- a free-standing (111) film of 6 cation layers cut from polar orthorhombic (Pca21) Hf0.5Zr0.5O2, polar axis c, Hf and Zr in alternate planes, with 1 × (OH⁻ added on the positive face and H⁺ added on the negative face), doped with 1 Ge for Hf per 45 Å² cell, dopants in the outermost cation layer at the polarization's negative face: r2SCAN+rVV10 (remark: not checked against measurements; includes a lasting rearrangement of the host) mean change on doping in the bond vectors of cation layer 1 (counted from the polarization's positive face) 0.00 Å, mean change on doping in the bond vectors of cation layer 2 (counted from the polarization's positive face) 0.00 Å, mean change on doping in the bond vectors of cation layer 3 (counted from the polarization's positive face) 0.01 Å, mean change on doping in the bond vectors of cation layer 4 (counted from the polarization's positive face) 0.03 Å, mean change on doping in the bond vectors of cation layer 5 (counted from the polarization's positive face) 0.14 Å, mean change on doping in the bond vectors of cation layer 6 (counted from the polarization's positive face) 0.44 Å
- Pca2_1 ZrO₂ (100) slab in vacuum (6 cation layers), polar axis c, 1×2 cell, bare, 1 La for Zr and 1 interstitial H per 51 Å² cell, dopants in the second cation layer: r2SCAN+rVV10 (remark: not checked against measurements; includes a move of the H to the surface) mean change on doping in the bond vectors of cation layer 1 (counted from the face near the dopants) 0.39 Å, mean change on doping in the bond vectors of cation layer 2 (counted from the face near the dopants) 0.32 Å, mean change on doping in the bond vectors of cation layer 3 (counted from the face near the dopants) 0.11 Å, mean change on doping in the bond vectors of cation layer 4 (counted from the face near the dopants) 0.03 Å, mean change on doping in the bond vectors of cation layer 5 (counted from the face near the dopants) 0.01 Å, mean change on doping in the bond vectors of cation layer 6 (counted from the face near the dopants) 0.01 Å
- isolated slab with 6 metal-atom layers built from bulk P42/nmc HfO₂ in the (101) orientation, indexing cell 3.6 × 3.6 × 5.2 Å, adsorbates: none, defects per 45 Å² cell: 2 Al_Hf and 1 V_O, dopant location: middle layers: r2SCAN+rVV10 (remark: not checked against measurements; the doped film is only metastable) mean change on doping in the bond vectors of cation layer 1 (counted from the surface, mean of both faces) 0.10 Å, mean change on doping in the bond vectors of cation layer 2 (counted from the surface, mean of both faces) 0.18 Å, mean change on doping in the bond vectors of cation layer 3 (counted from the surface, mean of both faces) 0.44 Å
- isolated slab with 6 metal-atom layers built from bulk P42/nmc HfO₂ in the (101) orientation, indexed on a 3.6 × 3.6 × 5.2 Å cell, with 2 H2O taken up on each face, doped with 1 Si for Hf per 45 Å² cell, dopants in the second cation layer at the face with the lower vacuum level before doping: r2SCAN+rVV10 (remark: not checked against measurements; sensitive to the arrangement of H) mean change on doping in the bond vectors of cation layer 1 (counted from the face with the higher vacuum level before doping) 0.06 Å, mean change on doping in the bond vectors of cation layer 2 (counted from the face with the higher vacuum level before doping) 0.13 Å, mean change on doping in the bond vectors of cation layer 3 (counted from the face with the higher vacuum level before doping) 0.20 Å, mean change on doping in the bond vectors of cation layer 4 (counted from the face with the higher vacuum level before doping) 0.23 Å, mean change on doping in the bond vectors of cation layer 5 (counted from the face with the higher vacuum level before doping) 0.43 Å, mean change on doping in the bond vectors of cation layer 6 (counted from the face with the higher vacuum level before doping) 0.74 Å
- unsupported 6-cation-layer Hf₀.₅Zr₀.₅O₂ (001) slab cleaved from the antipolar Pbca phase, indexed on a 10.0 × 5.2 × 5.1 Å cell, Hf and Zr in alternate planes, bare, doped with 1 Ti for Hf per 53 Å² cell, dopants in the outermost cation layer: r2SCAN+rVV10 (remark: not checked against measurements) mean change on doping in the bond vectors of cation layer 1 (counted from the face near the dopants) 0.11 Å, mean change on doping in the bond vectors of cation layer 2 (counted from the face near the dopants) 0.02 Å, mean change on doping in the bond vectors of cation layer 3 (counted from the face near the dopants) 0.01 Å, mean change on doping in the bond vectors of cation layer 4 (counted from the face near the dopants) 0.00 Å, mean change on doping in the bond vectors of cation layer 5 (counted from the face near the dopants) 0.00 Å, mean change on doping in the bond vectors of cation layer 6 (counted from the face near the dopants) 0.00 Å
- a free-standing (101) film of 6 cation layers cut from anatase (I41/amd) TiO2, 2×1 cell, bare, doped with 1 Y for Ti and 1 interstitial H per 39 Å² cell, dopants in the outermost cation layer: r2SCAN+rVV10 (remark: not checked against measurements) mean change on doping in the bond vectors of cation layer 1 (counted from the face near the dopants) 0.26 Å, mean change on doping in the bond vectors of cation layer 2 (counted from the face near the dopants) 0.07 Å, mean change on doping in the bond vectors of cation layer 3 (counted from the face near the dopants) 0.03 Å, mean change on doping in the bond vectors of cation layer 4 (counted from the face near the dopants) 0.01 Å, mean change on doping in the bond vectors of cation layer 5 (counted from the face near the dopants) 0.01 Å, mean change on doping in the bond vectors of cation layer 6 (counted from the face near the dopants) 0.01 Å
- isolated slab with 6 metal-atom layers built from bulk P42/nmc Hf₀.₅Zr₀.₅O₂ in the (101) orientation, indexed on a 3.6 × 3.6 × 5.2 Å cell, Hf and Zr in alternate planes, 1×2 cell, bare, doped with 1 Si for Hf per 90 Å² cell, dopants in the second cation layer at the face with the lower vacuum level before doping: r2SCAN+rVV10 (remark: not checked against measurements) mean change on doping in the bond vectors of cation layer 1 (counted from the face with the higher vacuum level before doping) 0.03 Å, mean change on doping in the bond vectors of cation layer 2 (counted from the face with the higher vacuum level before doping) 0.03 Å, mean change on doping in the bond vectors of cation layer 3 (counted from the face with the higher vacuum level before doping) 0.05 Å, mean change on doping in the bond vectors of cation layer 4 (counted from the face with the higher vacuum level before doping) 0.13 Å, mean change on doping in the bond vectors of cation layer 5 (counted from the face with the higher vacuum level before doping) 0.24 Å, mean change on doping in the bond vectors of cation layer 6 (counted from the face with the higher vacuum level before doping) 0.29 Å
- slab model of the monoclinic ZrO₂ (1̄11) surface (P21/c, free-standing, 6 cation layers), no adsorbates, 1 Zr → Ta and 1 O → N per 44 Å² cell, dopants at the outermost cation layer: r2SCAN+rVV10 (remark: not checked against measurements) mean change on doping in the bond vectors of cation layer 1 (counted from the face near the dopants) 0.11 Å, mean change on doping in the bond vectors of cation layer 2 (counted from the face near the dopants) 0.06 Å, mean change on doping in the bond vectors of cation layer 3 (counted from the face near the dopants) 0.03 Å, mean change on doping in the bond vectors of cation layer 4 (counted from the face near the dopants) 0.01 Å, mean change on doping in the bond vectors of cation layer 5 (counted from the face near the dopants) 0.01 Å, mean change on doping in the bond vectors of cation layer 6 (counted from the face near the dopants) 0.01 Å
- a free-standing (-111) film of 6 cation layers cut from monoclinic (P21/c) ZrO2, with 2 H2O taken up on each face, doped with 1 Si for Zr per 44 Å² cell, dopants in the outermost cation layer: r2SCAN+rVV10 (remark: not checked against measurements; includes a lasting rearrangement of the host) mean change on doping in the bond vectors of cation layer 1 (counted from the face near the dopants) 0.51 Å, mean change on doping in the bond vectors of cation layer 2 (counted from the face near the dopants) 0.10 Å, mean change on doping in the bond vectors of cation layer 3 (counted from the face near the dopants) 0.05 Å, mean change on doping in the bond vectors of cation layer 4 (counted from the face near the dopants) 0.03 Å, mean change on doping in the bond vectors of cation layer 5 (counted from the face near the dopants) 0.01 Å, mean change on doping in the bond vectors of cation layer 6 (counted from the face near the dopants) 0.01 Å
- Pca2_1 HfO₂ (001) slab in vacuum (6 cation layers), P along [001], 1×2 supercell, 2 each of OH⁻ on the (+) polar surface and H⁺ on the (−) polar surface, Hf-site doping with 1 Ba plus 1 O vacancy per 52 Å² supercell, Ba in cation layer 1 counted from the (−) surface: r2SCAN+rVV10 (remark: not checked against measurements) mean change on doping in the bond vectors of cation layer 1 (counted from the polarization's positive face) 0.00 Å, mean change on doping in the bond vectors of cation layer 2 (counted from the polarization's positive face) 0.01 Å, mean change on doping in the bond vectors of cation layer 3 (counted from the polarization's positive face) 0.02 Å, mean change on doping in the bond vectors of cation layer 4 (counted from the polarization's positive face) 0.06 Å, mean change on doping in the bond vectors of cation layer 5 (counted from the polarization's positive face) 0.31 Å, mean change on doping in the bond vectors of cation layer 6 (counted from the polarization's positive face) 0.66 Å
- slab model of the monoclinic HfO₂ (1̄11) surface (P21/c, free-standing, 6 cation layers), (2×1) surface supercell, unpassivated, 2 Y_Hf + 1 V_O per 87 Å², dopants in the central layers: r2SCAN+rVV10 (remark: not checked against measurements) mean change on doping in the bond vectors of cation layer 1 (counted from the surface, mean of both faces) 0.03 Å, mean change on doping in the bond vectors of cation layer 2 (counted from the surface, mean of both faces) 0.05 Å, mean change on doping in the bond vectors of cation layer 3 (counted from the surface, mean of both faces) 0.15 Å